Calculated properties

compound	symmetry	system	theory	result
Nb₄CoSi	No. 124	(310) surface, spin-unpolarized	DFT (PBEsol)	surface formation energy 2.90 J/m²
SrNiSn₄	No. 63	-	r2SCAN+rVV10	total magnetic moment per atom 0.00 μB/atom
Fe2Pt	I41/amd	double counting: fixed, kelvin: 600	r2SCAN+DMFT at 600 K with a fixed double counting	magnetic-ion contribution to the states at the poorer edge of the DMFT gap (0 if there is no gap or a wide band sets it) 0.00 %
Hf2Zr8MnSb5	I422	-	r2SCAN meta-GGA	calculated band gap Eg 0.00 eV